First-principles data

Compound & Space group & Case & Functional & Remark & Lowest zone-center optical phonon frequency (negative if imaginary) [cm^-1] \\
\hline
NaZn2AlSe4 & I-42m & - & SG4 & - & 49.39 \\
Zr3CrAl2C2 & P3m1 & - & SevenNet-0 (machine-learned potential) & - & 60.59 \\
Mg2SnTe4 & I-42m & - & SevenNet-l3i5+D3(BJ) (machine-learned potential) & doubtful: it relaxed to a cell whose proportions differ from the given one's by over 8% & 50.59 \\
C20H14N2O8 & P-1 & at 4 gigapascals & r2SCAN+D3(BJ) & - & 57.92 \\
TiTa2Fe3 & P4/mmm & - & PBEsol & - & 78.20 \\
BaLa2Cu & R-3m & - & PBEsol & - & 28.63 \\
TlNiScF6 & P312 & - & PBEsol & - & 53.95 \\
NbWMoCo5 & Amm2 & - & PET-OMat-S (machine-learned potential) & - & 79.29 \\